[r2SCAN+rVV10] Li₃CuCl₄ [Pm-3m, #221]: electron band mass = 0.35 m_e
[r2SCAN+rVV10] CrSeBr [Pmmn, #59]: electron band mass = 0.62 m_e
[DFT (r2SCAN)] SrBeO2 [Cmce]: electron band mass = 0.50 m_e
[DFT (r2SCAN)] BaBe₂N₂ [I4/mcm, #140]: electron band mass = 0.48 m_e
[r2SCAN+rVV10] alpha-BiI [C2/m, #12]: electron band mass = 0.23 m_e
[DFT (r2SCAN)] TlSbS₂ [Pm, #6]: electron band mass = 0.36 m_e
[r2SCAN+rVV10] KAg₂PS₄ [I-42m, #121]: electron band mass = 0.27 m_e
[DFT (r2SCAN)] CuSi2P3 [Cc]: electron band mass = 0.37 m_e